DFT results

At the GFN1-xTB (tight binding) level, WMoS4 in C2/m (at 3 GPa) (remark: doubtful) shows an electron band mass of 0.94 m0.
At the PBE level, LiBaLaTeO6 in F-43m shows an electron band mass of 0.87 m0.
According to PBE, LuScTa2Se8 in Cm (+3% biaxial strain in the (010) plane, other dimensions held) has an electron band mass of 0.66 m0.
According to vdW-DF-cx, SnGeS2 in Cmc2_1, orthorhombic has an electron band mass of 0.33 m0.